When a (1 0 0)-oriented surface of Cu5GePt2 (space group Pbam) (5.2 Å film) is calculated with DFT-PBEsol, the surface energy per unit area is 1.7 J/m².

When a (1 0 1)-oriented surface of Mg4NbRh5 (space group P4/mmm) (12.2 Å film) is calculated with DFT-PBEsol, the surface energy per unit area is 2.1 J/m².

We ran HSE12s on a (1 0 0)-oriented surface of AlIr2Mg2 (space group Immm) (7.8 Å film) (remark: doubtful: it includes the strain energy of another functional's geometry) and found that its surface energy per unit area is 1.9 J/m².

We ran HISS+SOC on a (1 0 0)-oriented surface of Br2Cl4Cs2Hf (space group C2/m) (19.1 Å film) (remark: doubtful: it includes the strain energy of another functional's geometry) and found that its surface energy per unit area is 0.1 J/m².

When a (0 1 0)-oriented surface of AgGaTe3Zn (space group Cm) (6.5 Å film) is calculated with AM05 (remark: doubtful: it includes the strain energy of another functional's geometry), the surface energy per unit area is 0.3 J/m².

When a (11-20)-oriented surface of IrPd5 (space group P-6m2) (4.1 Å film) is calculated with DFT-r2SCAN, the surface energy per unit area is 1.9 J/m².

When a (0 0 1)-oriented surface of AuNi6Zn5 (space group P2/m) (12.5 Å film) is calculated with MACE-MPA-0 (machine-learned potential) (remark: doubtful: the cells may differ in a second way, such as a distortion that only some of them made, so their differences needn't come from the stated change), the surface energy per unit area is 1.4 J/m².

When the (11-20) surface of CaPdCuZn (space group R3m) (4.3 Å film) is calculated with r2SCAN+D3(BJ), the surface energy per unit area is 1.3 J/m².

We ran optPBE-vdW on a (11-20)-oriented surface of ordered In0.75Al0.25As (space group P3m1) (4.2 Å film) (remark: doubtful: it includes the strain energy of another functional's geometry) and found that its surface energy per unit area is 0.5 J/m².

When the (010) surface of Cd3Zn2S3Te2 (space group Cm) (6.3 Å film) is calculated with PET-OMat-S (machine-learned potential), the surface energy per unit area is 0.3 J/m².

We ran DFT-HSE06 on the (11-20) surface of Nb2WCN2 (space group P-6m2) (5.9 Å film) (remark: doubtful: it includes the strain energy of another functional's geometry) and found that its surface energy per unit area is 3.1 J/m².

When a (1 0 0)-oriented surface of ordered Cd0.8Zn0.2Te (space group I-4) (15.2 Å film) is calculated with DFT-PBEsol, the surface energy per unit area is 0.5 J/m².

When a (11-20)-oriented surface of ordered ZnS0.4Se0.2Te0.4 (space group R3m) (4.0 Å film) is calculated with DFT-r2SCAN, the surface energy per unit area is 0.2 J/m².

When a (1 0 0)-oriented surface of MgSb2Sr2 (space group Cmc21) (9.5 Å film) is calculated with DFT-HSE06, the surface energy per unit area is 0.8 J/m².

When the (110) surface of W5Mo (space group P4/mmm) (4.5 Å film) is calculated with DFT-PBEsol, the surface energy per unit area is 3.3 J/m².

We ran DFT-HSE06 on a (1 0 0)-oriented surface of Al2BaS4 (space group I422) (7.7 Å film) and found that its surface energy per unit area is 0.2 J/m².

When a (1 0 1)-oriented surface of GeMo4Si2V (space group I4/mcm) (4.3 Å film) is calculated with BLYP (remark: doubtful: it includes the strain energy of another functional's geometry), the surface energy per unit area is 1.3 J/m².

When a (11-20)-oriented surface of AsMnRh (space group P63mc) (6.0 Å film) is calculated with PET-OMat-S (machine-learned potential), the surface energy per unit area is 1.1 J/m².

We ran MEAM (force field) on a (0 0 1)-oriented surface of Ni4Pt5 (space group C2/m) (22.7 Å film) and found that its surface energy per unit area is 1.8 J/m².

We ran r2SCAN+SOC on the (101) surface of Ta2Mo3 (space group P4/mmm) (12.5 Å film) (remark: doubtful: it includes the strain energy of another functional's geometry) and found that its surface energy per unit area is 3.5 J/m².

We ran DFT-r2SCAN on a (0 1 0)-oriented surface of FO7Ta3 (space group Cmmm) (16.0 Å film) and found that its surface energy per unit area is 1.3 J/m².

We ran DFT-r2SCAN on the (001) surface of Ti3V2N4 (space group C2/m) (6.2 Å film) and found that its surface energy per unit area is 2.5 J/m².

We ran DFT-r2SCAN on a (10-10)-oriented surface of Ga3Pd2RhSc3 (space group P-62m) (12.6 Å film) and found that its surface energy per unit area is 1.7 J/m².

When a (1 1 0)-oriented surface of As3Ba (space group P21/c) (9.9 Å film) is calculated with HSEsol (remark: doubtful: it includes the strain energy of another functional's geometry), the surface energy per unit area is 0.5 J/m².

We ran PET-OMat-S+D3(BJ) (machine-learned potential) on the (100) surface of K2HgGeSe4 (space group I-42m) (15.9 Å film) and found that its surface energy per unit area is 0.3 J/m².

When a (11-20)-oriented surface of AsAuC2Ta4 (space group P-6m2) (8.1 Å film) is calculated with PET-OMat-S (machine-learned potential), the surface energy per unit area is 2.2 J/m².

When a (0 0 1)-oriented surface of NZr2 (space group I41/amd) (9.5 Å film) is calculated with r2SCAN+SOC, the surface energy per unit area is 1.8 J/m².

When a (0 1 0)-oriented surface of AgAuSn2 (space group P21/m) (4.3 Å film) is calculated with WC (remark: doubtful: it includes the strain energy of another functional's geometry), the surface energy per unit area is 0.6 J/m².

When a (0 0 1)-oriented surface of GaIrY (space group Pnma) (15.4 Å film) is calculated with SCAN+rVV10 (remark: doubtful: it includes the strain energy of another functional's geometry), the surface energy per unit area is 1.8 J/m².

We ran r2SCAN+SOC on a (1 0 1)-oriented surface of CaGa4V2 (space group I4/mmm) (8.1 Å film) (remark: doubtful: it includes the strain energy of another functional's geometry) and found that its surface energy per unit area is 1.5 J/m².

We ran WC on a (0 1 0)-oriented surface of Au3Mg2SnSr3 (space group Amm2) (20.2 Å film) (remark: doubtful: it includes the strain energy of another functional's geometry) and found that its surface energy per unit area is 1.0 J/m².

When a (1 1 0)-oriented surface of Cu8Sb (space group I4/mmm) (11.0 Å film) is calculated with MS1 (remark: doubtful: it includes the strain energy of another functional's geometry), the surface energy per unit area is 1.7 J/m².